Calculated properties

SevenNet-l3i5 (machine-learned potential) run on GaAl2LuN4 in Cmmm finished: volume per atom = 10.1 Å^3/atom